Crystal, Method, B-I distance (new bond in the first product) [Å], B-I Mayer bond order (new bond in the first product), Hirshfeld charge on the B in the first product [e], H-C distance (new bond in the second product) [Å], H-C Mayer bond order (new bond in the second product)
gas-phase reaction B(CH3)3 + HI → BI(CH3)2 + CH4, ωB97X-D3(BJ), 2.15, 1.26, 0.16, 1.10, 1.00